Simulation summary

| Compound | Space group | System | Theory | Remark | Result |
|---|---|---|---|---|---|
| MnPd2Sn | Fm-3m | (110) surface, 6.7 Å film | PBEsol | - | work function 4.60 eV |
| Sc-Hf-Au compound ScHfAu<sub>4</sub> | - | (010)-oriented film, thickness ≈ 9 Å, indexed as {100} in the underlying tetragonal cell, Pt substituted for the outermost Au | HSE06 | - | work function 4.16 eV |
| FeZn2Al6 | P-62m | - | r2SCAN | - | lattice parameter a 7.089 Å; cell parameter along the c axis 3.016 Å |
| InGa<sub>5</sub>PSb<sub>5</sub> | No. 156 | neutral Ga monovacancy (site 5 of 5), 36 atoms per supercell | r2SCAN+rVV10 | doubtful: the moment doesn't fit the electron count, so bands are partly filled on this k-mesh | total magnetization of the cell 0.758 Bohr magnetons; largest atomic spin magnetic moment 0.095 Bohr magnetons |
| Hf-Mn-Ir compound Hf<sub>4</sub>Mn<sub>3</sub>Ir | No. 47 | - | LDA | doubtful: it includes the strain energy of another functional's geometry | E<sub>f</sub> -0.41 eV/atom |
| magnesium cadmium selenide (MgCd<sub>2</sub>Se<sub>3</sub>) | No. 1 | Cl-on-Se substitution (site 1 of 6), 1 of 12 replaced | GAM | doubtful: it includes the strain energy of another functional's geometry | substitutional energy 0.08 eV |
| Hf2Nb3MoN6 | Amm2 | - | TM | doubtful: it includes the strain energy of another functional's geometry | E<sub>f</sub> -1.28 eV/atom |
| barium platinum oxide (Ba<sub>3</sub>PtO<sub>4</sub>) | No. 139 | neutral Ba monovacancy (4-fold site), 32 atoms per supercell | PBEsol | - | total magnetization of the cell 2.001 Bohr magnetons; largest atomic spin magnetic moment 0.291 Bohr magnetons |
| La<sub>6</sub>Sb<sub>3</sub>As<sub>2</sub>Te | No. 12 | neutral As monovacancy, 36 atoms per supercell | LDA | - | density of electronic states g(E) within roughly 0.4 eV on either side of the Fermi level 0.363 states/eV per atom |
| Sr<sub>3</sub>Zn<sub>6</sub>Ga<sub>3</sub>Pb<sub>2</sub>Ge | No. 42 | - | PET-OMAD-S (machine-learned potential) | - | maximum zone-centre phonon frequency ω<sub>max</sub> of the modelled cell 212.1 cm^-1; enthalpy of mixing ΔH<sub>mix</sub> from the I4mm end members SrZn<sub>2</sub>GaGe and SrZn<sub>2</sub>GaPb 1.963 meV per atom |
| La-Co-In compound LaCoIn<sub>5</sub> | No. 123 | Fe-on-Co substitution, 1 of 4 replaced | PBEsol | - | substitutional energy 0.50 eV |
| Cd2HgZn3Te6 | Pm | neutral Te vacancy (site 2 of 6), 24-atom cell, from the pure elements | N12 | doubtful: it includes the strain energy of another functional's geometry | defect formation energy 2.53 eV |